SrMgPt$_{2}$Sn (space group I$\bar{4}$m2, #119); DFT (PBEsol); c$_{33}$: 148.9 GPa; c$_{44}$: 28.68 GPa; Drude plasma energy ħω_p averaged over directions: 5.072 eV; ω$_{p}$ (basal plane): 5.288 eV; Drude plasma energy ħω_p along the c axis: 4.610 eV; direction-averaged resistivity scaling figure of merit (ρ$_{0λ}$): 13.84 10⁻¹⁶ Ω m²
AuMnO2 (space group C2/m), on the lattice of AgMnO2; SCAN; largest local spin magnetic moment μ$_{spin}$: 3.717 μ_B